Simulation summary

At the PBE0-D3(BJ)/SMD//B3LYP-D4 level, H3PO4-mediated Ti–O bond scission in the TiO2 model cluster Ti(OH)3-OTi(OH)3 in water (2 additional explicit water molecules, 1 M etchant, pathway in which the metal first binds the incoming group) (remark: this method missed its lab check; includes the metal's uptake of water; the metal may hold too few waters; forms with a further bridge, which can be much lower, were left out) shows a reactant-complex free energy at 25 °C, referenced to the free reactants of -18.4 kJ/mol, a Gibbs free energy change at 25 °C from the separated reactants to transition state 1 (Ti-O bond-forming step) of -13.3 kJ/mol, a Gibbs free energy of the intermediate (bond intact, new non-water ligand on the metal) relative to the separated reactants at 25 °C of -37.8 kJ/mol, a ΔG_TS2 relative to the free reactants (Ti-O breaking, T = 25 °C) of 18.1 kJ/mol and a product-complex free energy at 25 °C, referenced to the free reactants of -8.2 kJ/mol.
According to PBE0-D3(BJ)/SMD//B3LYP-D4, the reaction of the MoO3 model cluster MoO2(OH)-OMoO2OH with HF2⁻ and NH4⁺ in water that breaks the Mo–O bond (3 additional explicit water molecules, 1 M preassociated etchant, incoming ligand binds to the metal first) (remark: this method missed its lab check; includes the metal's uptake of water; the metal may hold too few waters; forms with a further bridge, which can be much lower, were left out) has a reactant-complex free energy at 25 °C, referenced to the free reactants of -2.5 kJ/mol, a Gibbs free energy of the intermediate (bond intact, new non-water ligand on the metal) relative to the separated reactants at 25 °C of -28.4 kJ/mol and a product-complex free energy at 25 °C, referenced to the free reactants of 0.6 kJ/mol.